First-principles data

We ran r²SCAN with semicore states on a Ga atom (bonded to 5 O at 1.85 to 2.02 Å) in amorphous-phase InGaZnO4 (defect-free, quenched sample 6) (remark: such values missed their lab check; a learned potential made the glass) and found that its quadrupole coupling C_Q of ⁷¹Ga is -8.7 MHz.